With hybrid DFT (HSE06), we obtain for phenacite-type trigermanium tetranitride a calculated largest Eg near the Fermi energy of 3.400 eV and a calculated E_LUMO − E_HOMO of 3.400 eV.
With DFT (PBE), we obtain for La3YAl4O12 (Im-3m) (remark: doubtful: the cell and its end members may not have kept one structure) an excess enthalpy over a mechanical mixture of Pm-3m LaAlO3 and Pm-3m YAlO3 of 3.245 meV per atom.
With PET-OMat-S+D3(BJ) (machine-learned potential), we obtain for chalcopyrite zinc germanium diphosphide(110) surface (I-42d) (5.8 Å thick film) a specific surface energy of 1.0 J/m².
With BLYP, we obtain for MgRuN2 (R3m) (remark: doubtful) an electronic density of states near the Fermi level (within about 0.2 eV) of 0.525 states/eV per atom.
Calculations on the (100) facet of lutetium nickel borocarbide (LuNi2B2C) (I4/mmm) (5.2 Å thick film) with PET-OMat-S (machine-learned potential) yield a specific surface energy of 2.1 J/m².
Calculations on rutile germanium(IV) oxide(100) surface (P4_2/mnm) (8.9 Å thick film) with DFT (PBEsol) yield an avg. NN distance rNN of 1.855 Å, a separation of the film's two opposite outermost atomic planes of 8.593 Å and a shortest interatomic distance of 1.823 Å.
Calculations on Ta2NbGe3Si3(001) surface (C2) (20.1 Å thick film) with MACE-MPA-0 (machine-learned potential) yield a specific surface energy of 1.6 J/m².
Calculations on the (11-20) surface of In2AlAs2Sb (P3m1) (4.3 Å film) with hybrid DFT (HSE06) yield a calculated direct band gap of 2.325 eV.
With DFT (PBE), we obtain for a neutral Ta vacancy in Ta2O5 (Cmmm) (28-atom cell) (remark: doubtful: the moment doesn't fit the electron count, so bands are partly filled on this k-mesh) a total magnetization of the cell of 1.454 Bohr magnetons and a largest on-site spin moment of 0.839 Bohr magnetons.
With DFT (PBE), we obtain for the (100) surface of SnGeO4 (Pmn21) (7.7 Å film) a calculated Eg of 0.4 eV.
Calculations on CoCuAl2(110) surface (P4/mmm) (8.0 Å thick film) with PW91 (remark: doubtful: it includes the strain energy of another functional's geometry) yield a specific surface energy of 1.5 J/m².
Calculations on In2PSb(11-20) surface (R3m) (4.4 Å thick film) with PBEsol+D3(BJ) yield an EA of 3.5 eV.